At the r²SCAN level, orthorhombic ThFeB₄ (space group Cmmm) shows a DOS within ~0.4 eV of EF of 0.307 states/eV per atom, a spin polarisation near the Fermi level of 16.32 % and a maximum local spin moment of 2.155 μB.
At the rev-vdW-DF2 level, a sheet of tetragonal CdTeMoO₆ (space group P4̄2₁m) (thickness 1 layer) shows a formation energy of -1.6 eV per atom.
At the LDA level, tetragonal MgHf₂N₃I(110) (space group P4/mmm) (film 11.2 angstroms in thickness) (remark: doubtful: it includes the strain energy of another functional's geometry) shows a surface formation energy of 1.1 J/m^2.
At the r²SCAN+D4 level, hexagonal LaHg₂(112̄0) (space group P6/mmm) (film 12.5 angstroms in thickness) shows a DOS within ~0.2 eV of EF of 0.822 states/eV per atom.
According to PBEsol, a (111) film of MgZr3 (about 10 Å thick, with Sn for the outermost Mg) has an electron work function of 4.1 eV.
At the PBE level, a (100) film of Tl₂PbSnTe₄ (~7 Å thick ({0001} of the parent hexagonal lattice), outermost Tl replaced by Cs) shows a DOS within ~0.2 eV of EF of 0.652 states/eV per atom.
According to LDA, a Te(In) (q = 0) center (site 1 of 4) in trigonal In₄Te₂SeS (space group P3m1) (pure-element reservoirs, 32-atom supercell) (remark: doubtful: it includes the strain energy of another functional's geometry) has an energy of formation of 2.1 eV.
At the SevenNet-0+D3(BJ) (machine-learned potential) level, tetragonal Ba₄Zr₂HfPbO₁₂ (space group I4/mmm) shows a formation energy of -3.0 eV per atom.
At the PBE level, orthorhombic HfZr₂TiN₄ (space group Cmmm) shows a DOS within ~0.4 eV of EF of 0.387 states/eV per atom.
According to AM05, trigonal InAl₂Sb₃(112̄0) (space group P3m1) (film 9.0 angstroms in thickness) has a VBM depth below vacuum of 4.6 eV.
According to LDA, a Clᵢ (q = 0) center in trigonal Mg₃ICl₅ (space group P31m) (pure-element reservoirs, 27-atom supercell) (remark: doubtful: it includes the strain energy of another functional's geometry) has an energy of formation of 1.3 eV.
At the MACE-MPA-0 (machine-learned potential) level, orthorhombic ordered TiGa₀.₅Al₀.₅ (space group Pmmm) shows a Voigt–Reuss–Hill shear modulus of 70.32 GPa and an isotropic Young's modulus in the Voigt–Reuss–Hill (VRH) scheme of 176.8 GPa.
At the PBE+D3(BJ) level, a sheet of trigonal HfSSe (space group P3̄m1) (2L) shows a VBM depth below vacuum of 5.7 eV.
At the PBE level, monoclinic Na₃LiAl₄O₈ (space group C2) shows an electron band mass of 0.44 m_e.
At the MACE-MPA-0 (machine-learned potential) level, the (001) surface of NiB (space group Cmcm) (5.9 Å film) shows a surface formation energy of 2.7 J/m^2.
According to r²SCAN+rVV10, the (111) surface of antifluorite Rb2Se (space group Fm-3m) (4.6 Å film) (remark: doubtful: it includes the strain energy of another functional's geometry) has a surface formation energy of 0.2 J/m^2.
At the PBEsol level, Ge2SiC (space group P3m1) shows a DOS within ~0.4 eV of EF of 0.178 states/eV per atom.
At the PBE level, rock-salt SrSe (space group Fm-3m) shows a lattice constant a of 6.301 angstrom, a crystal density of 4.423 g/cm^3, a mean nearest-neighbor separation of 3.151 angstrom and an average distance from Se to its 6 nearest neighbors of 3.151 angstrom. Experiment gives it a = 6.237 Å and a density of 4.54 g/cm³.
At the PBE level, a V(La) (q = 0) center (site 4 of 5) in trigonal La₅YO₉ (space group P3m1) (cell size N_atoms = 45) (remark: doubtful: the moment doesn't fit the electron count, so bands are partly filled on this k-mesh) shows a computed widest DOS gap near the Fermi level EF of 3.723 eV and a computed occupied-unoccupied gap of 0.000 eV.
At the PBE level, rhombohedral Ta₂Nb₂C₃(112̄0) (space group R3m) (film 6.2 angstroms in thickness) shows a DOS within ~0.2 eV of EF of 0.697 states/eV per atom.
At the PBE level, a (110) film of CuGaAl (about 8 Å thick) shows a DOS within ~0.2 eV of EF of 0.483 states/eV per atom.
At the PBE level, Cd5Se4Te (space group I-4m2) shows a bulk modulus B0 of 43 GPa.
According to PBE, trigonal RuAl₂(101̄0) (space group P3̄m1) (film 9.9 angstroms in thickness) (remark: doubtful: it includes the strain energy of another functional's geometry) has a surface formation energy of 1.6 J/m^2.
At the optB88-vdW level, a sheet of monoclinic WMoS₂Se₂ (space group Cm) (thickness 1 layer) shows a VBM depth below vacuum of 5.7 eV.